With rev-vdW-DF2, we obtain for *CCHCHCHO + *O → *CCHCCHO + *OH on Mo(321) (remark: this method missed its lab check) an activation barrier from the separately adsorbed reactants of 1.71 eV.

With rev-vdW-DF2, we obtain for NH* + O* → OH* + N* on Ru(0001) (remark: this method missed its lab check) an activation barrier from the separately adsorbed reactants of 1.71 eV.